Computed values

| compound | space group | method | worst-axis ρ_0λ [×10⁻¹⁶ Ω m²] |
|---|---|---|---|
| MgRh2Sb | I4/mmm | r2SCAN | 24.3 |
| Cu7Cd4As | Pnnm | r2SCAN | 19.0 |
| Cu2PtAl | I-4m2 | r2SCAN | 11.1 |
| InCrTe4 | C2/m | r2SCAN+rVV10 | 32.0 |